When Hf4VCrN4 (Cm, monoclinic) is calculated with MACE-MPA-0 (machine-learned potential), the ΔH_f is -1.33 eV/atom.
When C12H10Br2CdN2O4 (P-1) is calculated with r2SCAN+D3(BJ), the ΔH_f is -0.44 eV/atom.
When La3YAu4Sn4 (C2/m, monoclinic) is calculated with DFT (PBEsol), the DOS near E_F (about ±0.4 eV) is 0.496 states/eV per atom.
We ran DD-PBE0 on C26H20N2O4S4 (C2/c) and found that its calculated energy gap is 2.37 eV.
We ran HSE06 hybrid DFT on Mg2RuFeO6 (R3, rhombohedral) (R3 order with 23% unlike pairs) (remark: doubtful: it includes the strain energy of another functional's geometry) and found that its total energy minus that of the R3 configuration in which 100% of pairs are unlike is -76.17 meV/atom.
We ran PET-OMat-S (machine-learned potential) on TaNb2Al12 (Cm, monoclinic) and found that its shear modulus (VRH average) is 34.42 GPa, its Young's modulus E in the Hill approximation is 92.49 GPa, its Poisson's ratio (Voigt–Reuss–Hill average) is 0.344, its speed of sound (longitudinal, polycrystalline) is 5.680 km s⁻¹, its isotropic aggregate V_S is 2.773 km s⁻¹ and its Θ_D (elastic) is 360.1 K.
When Mg3Be3Se5Te (P3m1, trigonal) is calculated with DFT (PBEsol), the lowest ω_opt(Γ) (< 0 if imaginary) is 26.87 cm^-1, the mean electronic dielectric constant ε_∞ is 5.681, the direction-averaged n(0) is 2.384 and the optical anisotropy Δn (n_e − n_o) is -0.023.
We ran vdW-DF2 on LaCr2SiGeC (P4mm, tetragonal) and found that its DOS near E_F (about ±0.2 eV) is 0.618 states/eV per atom, its degree of spin polarisation around E_F is -1.56 % and its largest local magnetic moment (spin contribution) is 0.749 Bohr magnetons.
When BaAg2SnSe3Te (P1) (-3% biaxial strain in the (001) plane) is calculated with r2SCAN meta-GGA, the calculated energy gap is 0.50 eV.
When LuAuSi (P-6m2) (+2.25% uniaxial strain along [0001], other dimensions held) is calculated with HSE06 hybrid DFT, the calculated energy gap is 0.00 eV.
We ran HSE06 hybrid DFT on TaTiSi4 (P2/c, monoclinic) (+0.75% biaxial strain in the (100) plane) and found that its atomic volume is 14.3 A^3/atom.
When In3Al3P2As4 (P3m1, trigonal) (+1.5% biaxial strain in the (0001) plane, other dimensions held) is calculated with vdW-DF3-opt1, the calculated energy gap is 0.34 eV.
We ran vdW-DF-C09 on Rh3NiAl6 (Amm2) (at 4 GPa) and found that its DOS near E_F (about ±0.2 eV) is 0.436 states/eV per atom.
When CaIn2SnO6 (R-3, rhombohedral) is calculated with r2SCAN+rVV10 (remark: doubtful: it includes the strain energy of another functional's geometry), the ΔH_f is -2.18 eV/atom.
When In5GaP3Sb3 (P3m1, trigonal) is calculated with MACE-MPA-0 (machine-learned potential), the elastic stiffness coefficient c44 is 15.86 GPa, the Poisson's ratio (Voigt–Reuss–Hill average) is 0.330, the hardness (Vickers, empirical estimate) is 2.831 GPa, the speed of sound (longitudinal, polycrystalline) is 3.822 km s⁻¹, the isotropic aggregate V_S is 1.927 km s⁻¹ and the Θ_D (elastic) is 206.6 K.
We ran DFT (PBEsol) on Cu2Al5 (I4/mmm, tetragonal) (-0.75% biaxial strain in the (100) plane) and found that its atomic volume is 14.5 A^3/atom.